Simulation summary

formula, symmetry, case, theory, result
Cs3NaMoWO8, P3m1, +0.5% biaxial strain in the (0001) plane, PET-MAD-S 1.6 (machine-learned potential), total energy per atom referenced to zero strain 0.212 meV/atom; average in-plane stress (tensile positive) 0.330 GPa
tetragonal Ca2Au2SeTeF2, "P4mm, tetragonal", -, HSE06, enthalpy of formation -1.93 eV per atom